Computed values

ωB97M-V//r²SCAN+rVV10 gives the etch step (*O)SiF3 + HF(g) + H2O(g) → *OH + H2O(g) + SiF4(g) (HF breaking the last Si-O back bond, with H2O as the proton's relay; once the site has reacted with 2 HF) on amorphous SiO2 with 4.1 OH per nm² (at a site where one Si atom starts bonded to F at 1.56, F at 1.57, F at 1.57, O at 1.60 Å, 1.45 nm² cell) (remark: r2SCAN+rVV10 missed its lab check on barriers; a higher saddle may lie on the way; a lower path may exist; one patch of a glass that a learned potential made; one site of one small amorphous model; the saddle covers only a later part of the step; the saddle covers only part of the step; the surface is metastable, as it has a lower form) an activation energy from the adsorbed state of 0.79 eV, a TS energy relative to separated reactants of -0.32 eV, an E$_{TS}$ − E$_{products}$(ads) of 0.49 eV and a maximum energy climb along the path through desorption, from any state to a later one of 0.95 eV.
ωB97M-V//r²SCAN+rVV10 with a CCSD(T) cluster correction predicts that the etch step (*Si)SiF3 + HF(g) → *SiH + SiF4(g) (HF breaking the last Si-Si back bond; once the site has reacted with 2 F2) on Si(111) with one F bonded to every outermost Si atom (1.15 nm² cell) (remark: r2SCAN+rVV10 missed its lab check on barriers; a lower path may exist; an adsorbed atom starts beneath the surface) has an activation energy from the adsorbed state of 1.88 eV, a TS energy relative to separated reactants of 1.65 eV, an E$_{TS}$ − E$_{products}$(ads) of 3.96 eV and a maximum energy climb along the path through desorption, from any state to a later one of 1.88 eV.
rev-vdW-DF2//r²SCAN+rVV10 gives the reaction Cl* + H* → HCl(g) (recombinative desorption) with one atom from each of two neighbouring top atoms that aren't dimerised (GeH-Cl and GeH-H) on otherwise H-passivated Ge(001) 2×1 strained −1.5% in plane (2.48 nm² cell) (remark: r2SCAN+rVV10 missed its lab check on barriers; a lower path may exist) an activation energy E$_{a}$ of 1.67 eV and a barrier for the back reaction of the adsorbed products of 1.34 eV.
r²SCAN+rVV10 predicts that the etch step (*N)3SiF + H2O(g) → (*N)2SiF(OH) + *NH (H2O breaking the Si-N back bond) on amorphous Si$_{3}$N$_{4}$ surface bearing 4.3 fluorine atoms and 4.3 NH groups per square nanometer (at the Si that starts bonded to F at 1.58, N at 1.73, N at 1.77 and N at 1.80 Å, whose 1.80 Å bond breaks, 1.16 nm² cell) (remark: this method missed its lab check on barriers; a higher saddle may lie on the way; its edge-sharing tetrahedra may be unusually reactive; one patch of a glass that a learned potential made; one site of one small amorphous model; the surface is metastable, as it has a lower form) has an activation energy from the adsorbed state of 0.87 eV, a barrier height relative to the separated reactants of 0.23 eV and a reverse activation barrier of 1.92 eV.
rev-vdW-DF2//r²SCAN+rVV10 gives the reaction iPrOH → OiPr* + H* (by O-H scission; iPrOH = isopropanol) on amorphous Al$_{2}$O$_{3}$ surface with an OH density of 7.2 nm⁻² (1.11 nm² cell) (remark: r2SCAN+rVV10 missed its lab check on barriers; one patch of a glass that a learned potential made; the slab has a lower form) an activation barrier from the adsorbed state of 0.56 eV and a TS energy relative to separated reactants of -0.56 eV.
r²SCAN+rVV10 predicts that the etch step (*Ge)GeF3 + HF(g) → *GeH + GeF4(g) (HF breaking the last Ge-Ge back bond; once the site has reacted with 2 HF) on Si0.5Ge0.5(100)-(2×1), with one H on each dimer atom (1.22 nm² cell) (remark: this method missed its lab check on barriers; a lower path may exist; one random arrangement of the alloy) has an activation energy from the adsorbed state of 2.07 eV, a TS energy relative to separated reactants of 1.63 eV and an E$_{TS}$ − E$_{products}$(ads) of 1.58 eV.
r²SCAN+rVV10 predicts that the etch step NF3(g) → F (on 1 Ru) + NF2 (on 1 Ru) (NF3 breaking its N-F bond) on clean Ru(10$\bar{1}$0) (0.92 nm² cell) (remark: not checked against measurements; no saddle was found; r2SCAN+rVV10's magnetism here may be an artefact) has an activation energy referenced to the starting configuration of the path of 0.00 eV.
rev-vdW-DF2//r²SCAN+rVV10 gives the reaction [C5H7O2]* + Ru(EtCp)(dmpd) → dmpd* + [C5H7O2]Ru(EtCp)* (Ru(EtCp)(dmpd) = (2,4-dimethylpentadienyl)(ethylcyclopentadienyl)ruthenium) at a full inhibitor layer of acetylacetone (enol) (bound by Hacac → C5H7O2* + ½ H2; 3.4 per nm²) on bare TiN(100) (1.78 nm² cell) (remark: not checked against measurements; from a constrained structure, not a true saddle; its electronic state is in doubt) an activation barrier from the adsorbed state of 6.77 eV.
ωB97M-V//r²SCAN+rVV10 predicts that the ligand transfer F* + SiCl3(CH3) → Cl* + SiFCl2(CH3), which hands Cl to a top Zn atom (originally bonded to 4 F and 1 O) on fluorinated wurtzite ZnO(10$\bar{1}$0) with 11.9 F/nm² (1.34 nm² cell) (remark: r2SCAN+rVV10 missed its lab check on barriers; the surface is metastable, as it has a lower form) has an activation energy from the adsorbed state of 0.58 eV, a TS energy relative to separated reactants of -0.02 eV, an E$_{TS}$ − E$_{products}$(ads) of 1.01 eV and a maximum energy climb along the path through desorption, from any state to a later one of 0.58 eV.
ωB97M-V//r²SCAN+rVV10 gives the etch step *Hf + *OH + HF(g) + H2O(g) → *Hf-F + H2O(g) + H2O(g) (HF turning OH into H2O, with H2O as the proton's relay) on amorphous HfO$_{2}$ surface with an OH density of 6.7 nm⁻² (1.19 nm² cell) (remark: not checked against measurements; one patch of a glass that a learned potential made; the barrier may be largely the molecule's release from another site) an activation energy from the adsorbed state of 0.49 eV, a TS energy relative to separated reactants of -1.11 eV and an E$_{TS}$ − E$_{products}$(ads) of 0.58 eV.
r²SCAN+rVV10 gives the reaction Hf(NMe2)4 → C8H23HfN4* + H* (by C-H scission, on the surface's metal atoms; Hf(NMe2)4 = tetrakis(dimethylamido)hafnium) on Mo(110), with half a layer of O in threefold hollows (2×1) (1.12 nm² cell) (remark: this method missed its lab check on barriers; a lower path may exist; crowded by its periodic images; other bonds change too; the adsorbed molecule has a nearly broken bond) an activation barrier from the adsorbed state of 0.81 eV.
HSE06-D3(BJ)//r²SCAN+rVV10 gives the reaction RuCpEt(CO)2 → Ru(C5H5)(CO)2* + Et* (RuCpEt(CO)2 = dicarbonyl(cyclopentadienyl)(ethyl)ruthenium) on hydroxylated monoclinic ZrO2(-111), with 4.5 bridging OH per nm² (1.33 nm² cell) (remark: r2SCAN+rVV10 missed its lab check on barriers; a higher saddle may lie on the way; a lower path may exist; the saddle covers only part of the step) an activation barrier from the adsorbed state of 2.07 eV and a TS energy relative to separated reactants of 1.02 eV.
r²SCAN+rVV10 gives the reaction MoCl5 → MoCl4* + Cl* (with one of the surface's O pulled off it and onto the Mo) on amorphous TiO$_{2}$ surface with an OH density of 4.1 nm⁻² (1.46 nm² cell) (remark: this method missed its lab check on barriers; a higher saddle may lie on the way; includes a surface proton's move; one patch of a glass that a learned potential made; other bonds change too) an activation barrier from the adsorbed state of 0.11 eV.
rev-vdW-DF2//r²SCAN+rVV10 gives the reaction Cl* + H* → HCl(g) (recombinative desorption) at neighbouring atoms of two dimers in one row (Ge-Cl and Ge-H) on Ge(001)-2×1 with H termination outside the reaction site and one B substituted for the first atom's dimer partner (no H on B, 2.56 nm² cell) (remark: r2SCAN+rVV10 missed its lab check on barriers; no saddle was found) an activation energy E$_{a}$ of 1.77 eV.
r²SCAN+rVV10 predicts that the reaction NH2* + H* → NH3(g) (recombinative desorption) at an adatom and the nearest rest atom (N-H and Ga-NH2) on otherwise H-covered GaN(0001)-2×2 with N adatoms (1.05 nm² cell) (remark: this method missed its lab check on barriers) has an activation energy E$_{a}$ of 1.86 eV, a barrier for the back reaction of the adsorbed products of 0.23 eV and an overall barrier height, largest energy difference between any state and a later, higher one, counting desorption of 3.22 eV.